First-principles data

- Ir35Al65 (amorphous), prepared by the melt-quenching technique: DFT (PBEsol) (remark: a learned potential made the glass) density 9.30 g/cm³
- TiC (titanium(IV) carbide) in Fm-3m, random substitution of carbon by nitrogen, 24% of C sites, equivalent to 12.0 per 100 total lattice sites: DFT (PBEsol) density 5.13 g/cm³, volume change from the perfect crystal with as many sites (uncertain by 0.5 points or more) -1.5 %
- Ir (iridium) in Fm-3m, randomly distributed N interstitials, 5.8 defects per 100 lattice sites: DFT (PBEsol) density 21.8 g/cm³, volume change from the perfect crystal with as many sites (uncertain by 0.5 points or more) 4.1 %
- solid W(C6H9N2O)2O2 (C6H9N2O has SMILES CC(C)([O-])n1cccn1), molecular crystal, space group Cc, 2 formula units per primitive cell, hypothetical packing copied from the Mo analogue: rev-vdW-DF2 density 2.061 g/cm³, lattice constant along the unique axis 7.506 Å
- La+Ta co-substituted HfO2 with the tetragonal P42/nmc structure (cation-site fractions: 12.5% La, 12.5% Ta), zero external stress, random alloy modelled by one Hf24La4Ta4O64 SQS: r²SCAN+rVV10 (remark: the tetragonal cell is distorted, and is tetragonal only on average) density 9.881 g/cm³, effective polar phonon frequency 227 cm-1
- t-phase (P42/nmc) ZrO2 with an uncompensated O-vacancy concentration of 3.12% of O sites, in its most stable orientation for a coherent match to the (001) plane of the polar polymorph under +2% biaxial strain, Zr32O62 supercell: r²SCAN+rVV10 (remark: the atoms moved further after the cell was relaxed, which leaves some stress) density 5.823 g/cm³
- solid Hf(C15H27NSi)(C5H5)(Me) (C15H27NSi has SMILES Cc1c(C)c(C)[c-]([Si](C)(C)[N-]C(C)(C)C)c1C), molecular crystal, space group Pna21, 4 formula units per primitive cell, hypothetical packing copied from the Zr analogue, an ordered model of a disordered crystal: rev-vdW-DF2 density 1.616 g/cm³, shortest lattice constant 10.197 Å, middle lattice constant 13.077 Å, longest lattice constant 15.660 Å
- B-substituted polar orthorhombic HfO2 with B on 12.5% of cation sites and 3.12% of the O sites vacant to compensate it, zero external stress, random alloy modelled by one Hf28B4O62 SQS: r²SCAN+rVV10 density 9.484 g/cm³, effective polar phonon frequency 312 cm-1